| crystal | space group | theory | bulk modulus B [GPa] |
|---|---|---|---|
| TiWMoAl | F-43m | SevenNet-l3i5 (machine-learned potential) | 188 |